Simulation summary

Cu2GaAlSe4 (I-4), (101) surface, ending in Se over Ga, Se and Al, from the bulk band edges / DFT-HSE06 / IP 5.79 eV
hexagonal MnSe (P6₃mc, no. 186), (11-20) slab, MnSe-terminated, with MnSe beneath, from the bulk band edges / DFT-r2SCAN / IP 6.01 eV
UO2(SeO3) (P21/m), (101) surface, ending in 2 O over 2 O and O, from the bulk band edges / r2SCAN+rVV10 / IP 7.78 eV
filled skutterudite UFe₄P₁₂, (310) slab, P-terminated, with 2 P and 2 P beneath, from the bulk band edges / DFT-r2SCAN / IP 4.86 eV
monoclinic PdTe₂O₅ (C2/c, no. 15), (11-2) slab, O-terminated, with O and O beneath, from the bulk band edges / DFT-HSE06 / IP 5.31 eV
cubic BaCl₂ (Fm-3m, no. 225), (331) slab, Cl-terminated, with Ba beneath, from the bulk band edges / r2SCAN+rVV10 / IP 7.07 eV
orthorhombic Na₂Pd₃O₄ (Immm, no. 71), (011) slab, terminated by a half-occupied layer of Pd, with O beneath, from the bulk band edges / DFT-r2SCAN / IP 4.05 eV
FeSi2 (Cmce), (110) surface, ending in Si over Si and Si, from the bulk band edges / DFT-HSE06 / IP 5.10 eV [experiment: FeSi2 (β, Cmce): ionisation energy = 4.71 eV (n-type epitaxial film, photoelectron threshold)]
monoclinic ordered Hf₀.₅Ti₀.₅S₂ (C2/m, no. 12), (100) slab, terminated by 2 S, with HfTi beneath, from the bulk band edges / DFT-HSE06 / IP 6.66 eV
tetragonal CsAl(NH₂)₄ (P4/n, no. 85), (100) slab, H-terminated, with NH beneath, from the bulk band edges / r2SCAN+rVV10 / IP 4.34 eV
hexagonal Gd₂O₃, (10-11) slab, terminated by a half-occupied layer of O, with Gd beneath, from the bulk band edges / DFT-r2SCAN / IP 6.01 eV
monoclinic BaCaCuO₃ (C2/m, no. 12), (001) slab, Ba-terminated, with O beneath, from the bulk band edges / DFT-r2SCAN (remark: The ionisation energy lies outside the usual range, so it may be wrong) / IP 1.29 eV
CuInSiS4 (I-4), (112) surface, ending in S over CuInSi, from the bulk band edges / DFT-r2SCAN / IP 6.02 eV
Zn2GeAs4 (Pnma), (001) surface, ending in 2 As over 2 Zn, from the bulk band edges / DFT-HSE06 / IP 5.08 eV
orthorhombic KF·2H₂O (Pmc2₁, no. 26), (010) slab, FH₂-terminated, with H beneath, from the bulk band edges / r2SCAN+rVV10 / IP 6.17 eV
tetragonal Hf₃GeO₈ (I-42m, no. 121), (112) slab, O-terminated, with O and 2 O beneath, from the bulk band edges / DFT-r2SCAN / IP 7.55 eV
Ba6As2PN (P21/c), (011) surface, ending in half a plane of Ba over Ba, from the bulk band edges / DFT-HSE06 / IP 3.02 eV
monoclinic Cu₂SiTe₃ (Cc, no. 9), (021) slab, terminated by a half-occupied layer of Te, with Cu, Te and Si beneath, from the bulk band edges / DFT-HSE06 / IP 4.61 eV
tetragonal LaOBr (P4/nmm, no. 129), (001) slab, Br-terminated, with La beneath, from the bulk band edges / DFT-HSE06 / IP 7.85 eV
Fe2GeO5 (P-1), (010) surface, ending in Fe2O4 over FeGe2O4, from the bulk band edges / r2SCAN+U / IP 6.44 eV
monoclinic Sr₂Zn₂As₃ (C2/m, no. 12), (001) slab, Sr-terminated, with As beneath, from the bulk band edges / DFT-HSE06 / IP 3.32 eV
RuGa3 (P42/mnm), (111) surface, ending in half a plane of Ga over Ga, from the bulk band edges / DFT-r2SCAN / IP 4.58 eV
tetragonal Cu₄O₃ (I4₁/amd, no. 141), (112) slab, terminated by a half-occupied layer of Cu₂O₂, with Cu₂O beneath, from the bulk band edges / DFT-r2SCAN / IP 5.34 eV
monoclinic Ba₂InIrO₆ (C2/m, no. 12), (001) slab, terminated by a half-occupied layer of In, with O beneath, from the bulk band edges / DFT-HSE06 / IP 4.95 eV